Simulation summary

| Formula | Symmetry | Theory | Result |
|---|---|---|---|
| Zr₃Zn₅ | Cmcm | r²SCAN | interband contribution to ε2 at 3 eV 11; interband contribution to ε2 at 5 eV 8.6 |
| PdGe₂ | Cmce | r²SCAN | mean atomic volume 17.4 Å³ per atom |